Q: What does PBEsol+D3(BJ) give for orthorhombic CsK2Li3Se3O12 (space group Imm2, No. 44) (remark: doubtful: it includes the strain energy of another functional's geometry)?
A: The alloy formation enthalpy from the F-43m parent compounds CsLiSeO4 and KLiSeO4 is -6.818 meV per atom.